DFT results

cubic Sc2OsRh in Fm-3m, no. 225, (111) surface | r2SCAN | surface energy per unit area 2.14 J m-2